Computed values

| Compound | Symmetry | Functional | Result | measured |
|---|---|---|---|---|
| (001) TiTaMo surface | I4mm, No. 107 | DFT (r2SCAN) | surface energy 2.00 J/m² | - |
| CsNdCuTe$_{3}$ | Cmcm, No. 63 | DFT (r2SCAN) | formation enthalpy -1.11 eV/atom | - |
| HfNF | P2$_{1}$/c, No. 14 | DFT (r2SCAN) | formation enthalpy -2.87 eV/atom | - |
| GdFeNi4 | P-6m2 | DFT (r2SCAN) | maximum magnetic moment on an individual atom 7.14 μ_B; saturation magnetisation μ_0M_s 0.38 T; magnitude of the spin polarization at the Fermi level 56 %; energetic preference for ferromagnetism over the lowest-lying alternative ordering -25 meV per magnetic atom | GdFeNi4 (P6/mmm): saturation moment per atom 0.542 μB |